[PBEsol] polar orthorhombic hafnium oxide (space group Pca21), neutral Vac_O (4-fold site), 24-site supercell, μ_Hf at the Hf-rich limit: formation energy = 0.9 eV
[PET-OMat-S (machine-learned potential)] Ga4TeSe3 (space group P3m1), neutral Se vacancy (site 3 of 3), 32-atom cell, from the pure elements (remark: doubtful: it includes the strain energy of another functional's geometry): formation energy = 2.9 eV